Computed values

Within revTPSS, rhombohedral MoZrLiNaO$_6$ [R3] (remark: doubtful: it includes the strain energy of another functional's geometry) is found to have a ΔE$_{mix}$ vs. R3 Li$_2$ZrMoO$_6$ and R3 Na$_2$ZrMoO$_6$ of 14.83 meV atom⁻¹.